At the binary-encounter-Bethe (BEB) theory on G0W0 levels//ωB97X-D3(BJ) level, gaseous AlF3 (name: aluminium trifluoride) (remark: not checked against measurements) shows a total electron-impact ionization cross section at 20 eV of 0.732 Å², a total electron-impact ionization cross section at 30 eV of 2.50 Å², a total electron-impact ionization cross section at 50 eV of 4.41 Å², a total electron-impact ionization cross section at 70 eV of 5.22 Å², a total electron-impact ionization cross section at 100 eV of 5.60 Å² and a total electron-impact ionization cross section at 200 eV of 5.13 Å².